Simulation summary

We ran DFT-PBEsol on HfVSi2O7 (space group C2) and found that its average electron effective mass is 1.56 mₑ. We ran DFT (r2SCAN) on HgMg5S2Se2Te2 (space group P1, no. 1) and found that its average electron effective mass is 0.24 mₑ. We ran DFT (r2SCAN) on Pb4ZnS5 (space group I4) and found that its average electron effective mass is 0.29 mₑ. When LiCuGa2Se4 (space group I-42m) is calculated with WC, the average electron effective mass is 0.10 mₑ. We ran DFT (r2SCAN) on Al4GaAs5 (space group R3m, no. 160) (remark: doubtful) and found that its average electron effective mass is 0.33 mₑ. When Pb3SiO6 (space group R-3) is calculated with TASK, the average electron effective mass is 2.07 mₑ. We ran DFT (r2SCAN) on NaCaMgInBr6 (space group R3) and found that its average electron effective mass is 0.78 mₑ. We ran DFT (r2SCAN) on TlHg2LiTe2Se2 (space group C2, no. 5) and found that its average electron effective mass is 0.05 mₑ.